Computed values

HSE06 on r2SCAN geometries gives an In atom (bonded to 4 O at 2.04 to 2.12 Å) in amorphous In2O3 (defect-free, quenched sample 3) (remark: such values missed their lab check, which had only other elements; a learned potential made the glass) a ¹¹⁵In quadrupole coupling C_Q (eQV_zz/h) of 195 MHz. r²SCAN gives an In atom (bonded to 6 O; 3.63 Å from the defect) at an O vacancy (charge 0; the missing O was bonded to 3 In and 1 Zn; nearest metals In at 1.3 Å, In at 2.1 Å, Zn at 2.2 Å, In at 2.9 Å and Ga at 3.0 Å) in a-InGaZnO4 (remark: such values missed their lab check, which had only other elements; a learned potential made the glass) a ¹¹⁵In quadrupole coupling C_Q (eQV_zz/h) of 161 MHz and a quadrupole asymmetry parameter η of 0.80. r²SCAN predicts that an In atom (bonded to 5 O at 2.08 to 2.55 Å) in amorphous ternary oxide containing indium and gallium in a mole ratio of 3 to 1 (undefected host, quenched structure no. 1) (remark: such values missed their lab check, which had only other elements; a learned potential made the glass) has a ¹¹⁵In quadrupole coupling C_Q (eQV_zz/h) of -286 MHz and a quadrupole asymmetry parameter η of 0.56. r2SCAN with semicore states predicts that an In atom (bonded to 6 O at 2.13 to 2.32 Å) (the higher in coupling of 2 such) in amorphous ternary oxide containing indium and zinc in a mole ratio of 5 to 1 (undefected host, quenched structure no. 1) (remark: such values missed their lab check, which had only other elements; a learned potential made the glass) has a ¹¹⁵In quadrupole coupling C_Q (eQV_zz/h) of -159 MHz.